Q: What does r2SCAN give for Mo$_{4}$Al$_{3}$Ge$_{5}$ (P3$_{2}$12, #153)?
A: The volume is 14.9 Å³/atom.